DFT results

When YNiB2 (Amm2) (+2.25% uniaxial strain along [100]) is calculated with CHGNet 0.3.0 (machine-learned potential) (remark: without LO-TO splitting), the top zone-centre optical mode is 902 1/cm. When calcite calcium carbonate (R-3c) (at 4 GPa) is calculated with Hartree-Fock, the calculated Eg is 16.5 eV.